Pt₅Te₄ in No. 14; HSE; calculated band gap with spin-orbit coupling: 0.00 eV
Au₃In₂Ga in No. 63; r²SCAN; elastic constant (C11): 96.4 GPa; elastic constant (C12): 78.4 GPa; elastic constant (C13): 67.3 GPa; elastic constant (C22): 110 GPa; elastic constant (C23): 91.4 GPa; elastic constant (C33): 134 GPa